Calculated properties

According to r2SCAN+rVV10, In4As3S [I-42m] has an electrons per atom (filled shells, In 5s) of 1.1, a band centre from the Fermi level (filled shells, In 5s) of -6.96 eV, an electrons per atom (filled shells, In 5p) of 1.6, an electrons per atom (filled shells, As 4s) of 1.5, a band centre from the Fermi level (filled shells, As 4s) of -12.02 eV and an electrons per atom (filled shells, As 4p) of 3.7.